- Si<sub>2</sub>H<sub>6</sub> on (2×1) Si<sub>0.5</sub>Ge<sub>0.5</sub>(100) with the dimer dangling bonds saturated by hydrogen, one H per dimer atom, 0.82 intact molecules per nm²: rev-vdW-DF2//r2SCAN+rVV10 (remark: not checked against measurements; one random arrangement of the alloy) adsorption energy (negative if bound) -0.35 eV
- Ga<sub>2</sub>O<sub>3</sub> in the amorphous state, O atom (bonded to 3 Ga; to 4 Ga without the defect; 2.40 Å from the defect) at interstitial H (charge -1; as H on metal; nearest metals Ga at 1.6 Å, Ga at 2.2 Å, Ga at 2.5 Å, Ga at 2.6 Å and Ga at 3.2 Å): DFT (r2SCAN) (remark: not checked against measurements; a learned potential made the glass; usually not the lowest form at this charge; includes a lasting rearrangement of the glass; without the cell's charged background, about 0.2 eV higher per unit of positive charge; with the core hole its sign may differ) initial-state O 1s binding-energy shift (relative to its element's mean in the defect-free film) -0.02 eV, initial-state O 1s binding-energy shift (relative to the same atom without the defect) -0.10 eV
- single P-for-Al substitution in the surface plane of RuAl(110) with mixed Al/Ru termination: RPBE on rescaled rev-vdW-DF2 geometries (remark: the same calculation in rev-vdW-DF2 missed its lab check on pure metals) substitution energy (P taken from gaseous PH3 minus 3/2 H2, Al returned to solid Al) -0.57 eV, segregation energy (from the like site 4.2 Å deep, negative if this site is favored) -0.63 eV
- o-ZrO<sub>2</sub> (Pca21) with Ce on 12.5% of cation sites in a clustered arrangement, supercell of Zr<sub>28</sub>Ce<sub>4</sub>O<sub>64</sub>, σ<sub>ij</sub> = 0 for all components: DFT (r2SCAN) (remark: not checked against measurements) Hill bulk modulus 200 GPa, Hill shear modulus 96 GPa
- monoclinic InGaZnO<sub>4</sub> [P2/m], pair made of a F interstitial and Al at the Ga position (F<sub>i</sub>–Al<sub>Ga</sub>), Ga and Zn ordered in rows, charge 0, spin 1/2, about C1 symmetry, nucleus: Ga with 5 O at 1.87 to 2.14 Å, 3.44 Å from the atom with the most spin: r2SCAN on HSE06 geometries (remark: the isotropic part lacks core polarization; in a test radical the isotropic part was over 25% off the all-electron value) isotropic ⁶⁹Ga hyperfine coupling a -37.9 MHz, axial ⁶⁹Ga hyperfine coupling b (A∥ = a + 2b) 0.99 MHz
- conversion of surface-bound cyclo[C(CHCH<sub>3</sub>)CHCH(O)CHCH] to cyclo[C(CCH<sub>3</sub>)CHCH(O)CHCH] by O adatoms, with OH* as co-product, on Ru(10-11): r2SCAN+rVV10//rev-vdW-DF2 (remark: the same calculation in rev-vdW-DF2 missed its lab check; a lower path, on which other bonds change too, may exist) activation barrier from the separately adsorbed reactants 1.48 eV
- amorphous Si3N4 with 4.3 NH2 and 4.3 NH per nm², reaction [C5H9O2]* + MoO2Cl2 → Cl* + [C5H9O2]MoO2Cl at a full inhibitor layer of pivalic acid (bound by tBuCOOH + NH2* → C5H9O2* + NH3; 3.4 per nm²), less one molecule per cell,, 1.16 nm² cell, gas at 10 Pa: transition-state theory on optB88-vdW//r2SCAN+rVV10 (remark: not checked against measurements; from a constrained structure, not a true saddle; its edge-sharing tetrahedra may be unusually reactive; one patch of a glass that a learned potential made; the slab has a lower form; with estimated vibrations) log10 of the net rate per site in s⁻¹, ignoring competing reactions (250 °C) -4.6, log10 of the net rate per site in s⁻¹, ignoring competing reactions (400 °C) -4.0, log10 of the net rate per site in s⁻¹, ignoring competing reactions (550 °C) -3.6
- amorphous Al<sub>2</sub>O<sub>3</sub> film on amorphous InGaZn<sub>4</sub>O<sub>7</sub>, O atom (bonded to 1 H at 0.98 Å, 1 Al at 1.92 Å and 1 Zn at 2.07 Å; bonded to the added H; 0.1 Å into the amorphous InGaZn4O7 from the interface) at C on O's site with added H (charge +4; spin moment 1 μB; 1.6 Å into the amorphous InGaZn4O7 from the interface) in a stack: PBEsol ΔSCF on HSE06 geometries (remark: atoms' shifts narrowly missed their lab check; one small model of the interface; includes a wider rearrangement of the stack; a lower structure may be missing) initial-state part of the O 1s shift (relative to the same atom without the defect) 1.72 eV, final-state (screening) part of the O 1s shift (relative to the same atom without the defect) 0.23 eV
- atomic H adsorbed on bare Au(111), coverage 0.86 per nm²: r2SCAN+rVV10 (remark: the real surface's reconstruction is left out) net Bader charge on the adsorbate -0.07 e, work function change on adsorption -0.01 eV, magnitude of the adsorbate's Hirshfeld spin moment 0.00 μB
- SnS-type monolayer SnS, -2% strain in the ZZ direction, AC lattice constant fixed, relaxed from a polar geometry: r2SCAN+rVV10 (remark: not checked against measurements) 2D stress along the armchair axis (positive if tensile) -0.34 N/m, 2D stress along the zigzag axis (positive if tensile) -0.86 N/m
- perovskite modification of SrTiO<sub>3</sub>, (110) film, -0.5% epitaxial strain, Cm phase: r2SCAN+rVV10 (remark: not checked against measurements; its symmetry isn't settled) strain energy relative to the stress-free cell 2.4 meV per formula unit, mean in-plane stress (positive if tensile) -1.5 GPa
- amorphous indium zinc oxide with an atomic In:Zn ratio of 5:1, In atom (bonded to 5 O and 1 H; to 6 O without the defect; 2.01 Å from the defect) at an O vacancy holding two H (charge 0; as two H on metals; the missing O was bonded to 3 In; nearest metals In at 2.0 Å, In at 2.1 Å, In at 2.3 Å, In at 2.8 Å and In at 3.3 Å): HSE06 on r2SCAN geometries (remark: such values missed their lab check, which had only other elements; a learned potential made the glass) quadrupole coupling C_Q of ¹¹⁵In -151 MHz
- reaction Co(acac)* + H* → Co* + Hacac* on Si-terminated CoSi2(111), Hacac: acetylacetone (enol), acac: acetylacetonate: rev-vdW-DF2 Co-O distance in the transition state (breaking bond) 2.38 Å, O-H distance in the transition state (forming bond) 1.26 Å, magnitude of the transition state's imaginary frequency (rigid slab) 1168 cm-1, net Bader charge on the adsorbate in the transition state -0.63 e, zero-point correction to the forward barrier -0.08 eV
- amorphous InGaZnO_x (In/Ga/Zn molar ratio 2/1/1), Zn atom (bonded to 5 O; 3.49 Å from the defect) at interstitial H (charge -1; as H on metal; nearest metals In at 1.8 Å, Ga at 2.6 Å, Zn at 2.7 Å, Zn at 2.7 Å and In at 2.7 Å): HSE06 on r2SCAN geometries (remark: such values missed their lab check; a learned potential made the glass; usually not the lowest form at this charge; includes a lasting rearrangement of the glass) quadrupole coupling C_Q of ⁶⁷Zn 21.9 MHz
- gaseous Te(CF3)2⁺, doublet, cation of: bis(trifluoromethyl)tellurium: ωB97X-D3(BJ) Te-C distance (center to ligand) 2.229 Å, C-Te-C angle 93 degrees
- amorphous InGaZnO_x (In/Ga/Zn molar ratio 4/1/1), O atom (bonded to 3 In; 3.06 Å from the defect) at an O vacancy holding one H (charge +1; as H on metal; the missing O was bonded to 3 In and 1 Ga; nearest metals In at 2.2 Å, In at 2.2 Å, In at 2.3 Å, Ga at 2.4 Å and In at 3.1 Å): LAK on r2SCAN geometries (remark: such values missed their lab check; a learned potential made the glass) quadrupole coupling C_Q of ¹⁷O 5.30 MHz
- the transition state of the gas-phase ligand exchange RuCl4 + SiH3N(CH3)2 → Ru(N(CH3)2)Cl3 + SiH3Cl, singlet path: ωB97X-V Ru-Cl distance (breaking bond) 2.42 Å, Ru-Cl Mayer bond order (breaking bond) 0.60, Si-N distance (breaking bond) 2.00 Å, Si-N Mayer bond order (breaking bond) 0.61, Ru-N distance (forming bond) 1.99 Å, Ru-N Mayer bond order (forming bond) 0.75
- B substituting for Si at the (114)[1-10] symmetric tilt grain boundary in C11b MoSi2, substituting for Si 2.6 Å from the boundary plane, one solute atom per 0.81 nm²: DFT (r2SCAN) (remark: not checked against measurements) segregation energy from a substitutional site in bulk MoSi2 (negative if bound) -0.46 eV
- gas-phase reaction HfI4 + NH3 → HfI3(NH2) + HI: r2SCAN-D4//PBE0-D3(BJ) (remark: not checked against measurements; the saddle lies below the separated products; the barrier from the reactants' complex may be much higher) activation enthalpy at 298 K (one step, from separated reactants) 53.7 kJ/mol
- polar orthorhombic (Pca21) HfO2 with uncompensated vacancies on 1.56% of the O sites, (001) film at 0% biaxial strain, Hf32O63 cell, single domain, axis 1 the long one and 3 along the polarization as counted from fluorite: DFT (r2SCAN) (remark: not checked against measurements) elastic constant C11 388 GPa, elastic constant C22 410 GPa, elastic constant C33 397 GPa, elastic constant C23 131 GPa, elastic constant C13 112 GPa, elastic constant C12 149 GPa
- O-covered Mo(110) (0.50 ML, threefold sites, 2×1), Al atom (in C4H10AlO; bonded to O and C, and to 2 O of the surface) of reacted AlMe2(OiPr) (split into C4H10AlO (on Mo and O) and CH3 (on Mo)), adsorbed at a surface density of 0.89 × 10¹⁴ per cm²: PBEsol ΔSCF on r2SCAN+rVV10 geometries (remark: not checked against measurements; other products may be lower) core-level Al 2p3/2 binding-energy shift (relative to Al bonded to O and 2 C in gaseous AlMe2(OiPr), after adding the adsorbate-free surface's work function) -0.25 eV
- amorphous InGaZnO_x (In/Ga/Zn molar ratio 4/2/3), O atom (bonded to 3 In and 1 Zn; 3.01 Å from the defect) at an O vacancy holding one H (charge -1; as H on metal; the missing O was bonded to 1 In, 1 Ga and 2 Zn; nearest metals In at 1.4 Å, In at 2.1 Å, In at 2.1 Å, Zn at 3.0 Å and Ga at 3.4 Å): DFT (r2SCAN) (remark: not checked against measurements; a learned potential made the glass; metals trap two of the electrons, and in HSE06 such forms are almost never as stable as charge +1; without the cell's charged background, about 0.2 eV higher per unit of positive charge; with the core hole its sign may differ) initial-state O 1s binding-energy shift (relative to its element's mean in the defect-free film) -0.61 eV, initial-state O 1s binding-energy shift (relative to the same atom without the defect) -0.46 eV
- the reaction Co(iPr-amd)* → Co(CH3CH(CH3)NC(CH3)NC(CH3)CH3)* + H* on Co/Si-terminated CoSi(100), iPr-amd: N,N'-diisopropylacetamidinate: harmonic transition-state theory on optB88-vdW//rev-vdW-DF2 (remark: the same calculation in rev-vdW-DF2 missed its lab check on barriers; the barrier may be too low, as DFT didn't follow the whole path) log10 of the forward rate constant in s⁻¹ (200 °C) 1.9, log10 of the forward rate constant in s⁻¹ (300 °C) 3.9, log10 of the forward rate constant in s⁻¹ (400 °C) 5.4, log10 of the backward rate constant in s⁻¹ (300 °C, per site at unit coverages) 4.3
- Al<sub>2</sub>SiO<sub>5</sub> in the amorphous state, reaction Al-O + HF → Al-F + H-O of one molecule with one Al-O bond, one representative scissile bond (1.8 Å), attacked Al centre bound to 4 O, leaving-group O bound to 1 Si and 2 Al at 92° and 138° to the scissile bond: rev-vdW-DF2 on r2SCAN+rVV10 geometries (remark: the same calculation in r2SCAN+rVV10 missed its lab check on reaction energies; a learned potential made the glass; the search is unsure in glasses with a metal) reaction energy (from the free gas and the empty glass, negative if favourable) 0.16 eV